Computed values

We ran HSE on a neutral hafnium vacancy defect (next to 6 C) in C₃Hf₆N₄Zr [C2/m] (supercell of 42 atoms) and found that its density of states within about 0.4 eV of the Fermi level is 0.170 states/eV per atom.
We ran HSE on Ag₅Cu(110) [P4/mmm] (8.1 Å slab) and found that its work function is 4.07 eV.
When Fe₄Sn₆Y(001) [I4̄2m] (4.7 Å slab) is calculated with GGA-PBEsol, the calculated band gap is 0.00 eV.
When a lutetium-for-magnesium substitution (6-fold site) in Mg₃Nb₆O₁₁ [P3̄m1] (1/6 substitution) is calculated with r2SCAN+D3(BJ)-ATM, the substitution energy is -0.47 eV.
We ran GGA-PBEsol on HgS₂SeZn₂ [P3m1] and found that its elastic constant C13 is 45.15 GPa, its elastic constant C33 is 120.8 GPa, its elastic constant C44 is 21.70 GPa, its Poisson's ratio (Hill average) is 0.336, its longitudinal speed of sound in a polycrystal is 4.092 km/s and its transverse speed of sound in a polycrystal is 2.033 km/s.
We ran GGA-PBEsol on Ni₂P₂Sc [I4/mmm] and found that its density of states within about 0.2 eV of the Fermi level is 0.294 states/eV per atom, its shear modulus (Hill average) is 84.49 GPa, its Young's modulus (Hill average) is 218.3 GPa, its elastic constant C11 is 284.2 GPa, its elastic constant C12 is 83.29 GPa and its elastic constant C13 is 135.4 GPa.
When neutral interstitial neon in CoO₆RaTe [P312] (27-atom supercell, referenced to the pure elements) is calculated with r²SCAN, the formation energy is 0.60 eV.
When a neutral oxygen vacancy defect (site 3 of 4) in Hf₂O₈SiTi [Cmm2] (24-atom supercell, referenced to the pure elements) is calculated with GGA-PBEsol (remark: doubtful: the cell isn't fully relaxed), the formation energy is 6.11 eV.